crystal, space group, case, theory, remark, conduction band minimum below the vacuum level [eV], measured
RbScO2, I-42d, "(110) surface, 8.4 Å film", DFT (r2SCAN), -, 1.23, -
trigonal InAl3As2Sb2, #156, "(11-20) facet, 6.4 Å thin film", DFT (r2SCAN), -, 4.38, -
orthorhombic InAl2AsSb2, #44, "(010) facet, 19.4 Å thin film", WC, -, 4.09, -
rhombohedral InSbTe2, #160, "(11-20) facet, 8.6 Å thin film", DFT (r2SCAN), -, 3.81, -
orthorhombic In2AsSb, #26, "(110) facet, 11.6 Å thin film", DFT (r2SCAN), -, 4.05, -
tetragonal Cs4CrTe4, #121, "(110) facet, 15.9 Å thin film", DFT (r2SCAN), -, 3.07, -
Sr2CuO2Br, R-3m, "(11-20) surface, 4.0 Å film", DFT (r2SCAN), -, 1.37, -
In5GaTeSe5, -, "neutral Te-on-Se antisite defect (Te_Se) (site 2 of 5) in a sheet, 36-atom supercell", DFT (r2SCAN), -, 4.10, -
orthorhombic BaNiO2, #63, "(100) facet, 11.3 Å thin film", DFT-PBEsol, -, 2.88, -
orthorhombic In3GaSe3S, #26, "sheet, 1-layer-thick film", r²SCAN+D4, doubtful, 4.24, -
trigonal TlPtAsO6, #149, "(11-20) facet, 10.2 Å thin film", HSE12s, -, 6.43, -
orthorhombic In2Ga3P4As, #44, "(100) facet, 4.0 Å thin film", HISS, -, 3.52, -
monoclinic KGeF3, #11, "(010) facet, 11.2 Å thin film", DFT (r2SCAN), -, 1.39, -
trigonal CsKNa2Te2, #164, "(11-20) facet, 10.7 Å thin film", sX-LDA, -, 2.33, -
tetragonal Pb4SnSSe4, #87, "(100) facet, 4.8 Å thin film", hybrid DFT (HSE06), -, 3.87, -
Ga2Al3Sb5, I-4m2, "(100) surface, 6.5 Å film", DFT (LDA), -, 4.90, -
monoclinic vanadia, #14, "sheet, 1-layer-thick film", LDA+U, -, 6.24, V2O5 (Pmmn): electron affinity 6.46 eV
trigonal TiSnPtSe6, #149, "sheet, 4 layers thick", DFT (LDA), -, 5.73, -
orthorhombic MgH2OCl2, #62, "(100) facet, 4.4 Å thin film", DFT (r2SCAN), -, 1.95, -
orthorhombic BaBi2O6, #70, "(010) facet, 6.1 Å thin film", hybrid DFT (HSE06), -, 4.48, -
orthorhombic CsYbI3, #62, "(001) facet, 12.5 Å thin film", hybrid DFT (HSE06), 4f levels left out, 2.23, -
monoclinic BiIn3Te6, #11, "sheet, 2 layers thick", v2-sregTM, -, 4.38, -
orthorhombic dicopper trioxide, #43, "(110) facet, 14.9 Å thin film", hybrid DFT (HSE06), -, 7.34, -
monoclinic Na2CrF4, #14, "(010) facet, 9.4 Å thin film", DFT (r2SCAN), -, 1.05, -
BeZnS2, -, "(010) film, thickness ≈ 12 Å, indexed as {10-10} in the underlying hexagonal cell", DFT-PBEsol, -, 2.98, -
cubic cadmium polonide, #216, "(110) facet, 7.1 Å thin film", DFT (r2SCAN), -, 3.84, -
Zn2GaNO2, Cmc21, "(100) surface, 14.4 Å film", r²SCAN+D4, -, 3.96, -
Tl2HgBr4, C2/m, "(001) surface, 7.7 Å film", DFT (r2SCAN), -, 3.23, -
tetragonal CsRbOsO4, #82, "(100) facet, 13.2 Å thin film", mBEEF, -, 3.15, -
trigonal InAlPSb, #156, "(11-20) facet, 4.2 Å thin film", DFT-PBEsol, -, 3.74, -
RbScS2, -, "(11-20) film, about 10 Å thick, with sodium in place of the outermost rubidium", hybrid DFT (HSE06), -, 2.83, -
trigonal CsSrSbBr6, #149, "(11-20) facet, 11.4 Å thin film", DFT-PBEsol, "doubtful: the cells may differ in a second way, such as a distortion that only some of them made, so their differences needn't come from the stated change", 4.02, -